Simulation summary

* Be₂Zn₃Se₄Te (R3m), biaxially strained by -2% in the (112̄0) plane: PBEsol elastic strain energy 7.150 meV/atom, avg. in-plane stress (+ = tension) -2.734 GPa
* NaRa₂O₆Br (Fm3̄m), biaxially strained by -0.5% in the (001) plane: PBEsol elastic strain energy 0.343 meV/atom, avg. in-plane stress (+ = tension) -0.772 GPa
* Al₃AsSb₂ (P3m1), biaxially strained by -1.6% in the (0001) plane: LDA elastic strain energy 5.671 meV/atom, avg. in-plane stress (+ = tension) -2.197 GPa
* AgZnPO₄ (silver zinc phosphate) (I4̄), biaxially strained by -0.8% in the (001) plane: PBEsol elastic strain energy 0.347 meV/atom, avg. in-plane stress (+ = tension) -0.405 GPa
* Ca₂MgN₂ (C2/m), biaxially strained by +0.5% in the (001) plane: AM05 elastic strain energy 0.359 meV/atom, avg. in-plane stress (+ = tension) 0.746 GPa
* ferroelectric LiNbO3 (R3c), +1% biaxial strain in the (11-20) plane, other dimensions held: N12 elastic strain energy 1.203 meV/atom, avg. in-plane stress (+ = tension) 2.749 GPa
* Ga₄BAs₅ (R3m), ε = +1% along [112̄0], all other strain components zero: PBEsol elastic strain energy 0.835 meV/atom, uniaxial normal stress (compression negative) 1.293 GPa
* AuIn₂ (Fm3̄m), biaxially strained by -0.5% in the (110) plane: MACE-MPA-0 (machine-learned potential) elastic strain energy 0.274 meV/atom, avg. in-plane stress (+ = tension) -0.354 GPa